Calculated properties

At the SevenNet-0 (machine-learned potential) level, RbCaCO3F in P-6m2 shows a ΔHf of -2.45 eV per atom.
According to r2SCAN+rVV10, BaPtTeO6 in P312 has a ΔHf of -1.60 eV per atom.
At the r2SCAN level, HfTi5V2N4 in Pm shows a ΔHf of -1.32 eV per atom.
According to r2SCAN, a 2D sheet of monoclinic B7N4P3 in Cm, no. 8 (1 layer) (remark: doubtful: it includes the strain energy of another functional's geometry) has a ΔHf of -0.42 eV per atom.
According to r2SCAN, tetragonal Ta4NbW11 in P-4m2, no. 115 has a ΔHf of -0.09 eV per atom.
At the SOGGA level, NaGaSe2 in I-42d shows a ΔHf of -0.78 eV per atom.
At the r2SCAN+D3(BJ) level, CuAl2-type In2Cu in I4/mcm (remark: doubtful: it includes the strain energy of another functional's geometry) shows a ΔHf of -0.03 eV per atom.
According to vdW-DF3-opt2, orthorhombic RbBaBr3 in Pmmn, no. 59 (remark: doubtful: it includes the strain energy of another functional's geometry) has a ΔHf of -2.29 eV per atom.
At the BEEF-vdW level, hexagonal NbNi2 in P63/mmc, no. 194 (remark: doubtful: it includes the strain energy of another functional's geometry) shows a ΔHf of -0.17 eV per atom.
At the r2SCAN level, cubic Cu5NiSe8 in F-43m, no. 216 shows a ΔHf of -0.10 eV per atom.
At the HSE06 level, shandite-type Rh3In2S2 shows a ΔHf of -0.72 eV per atom.
At the PET-OMat-S (machine-learned potential) level, hexagonal LaNiGa in P63/mmc, no. 194 (remark: doubtful: it relaxed to a cell whose proportions differ from the given one's by over 8%) shows a ΔHf of -0.54 eV per atom.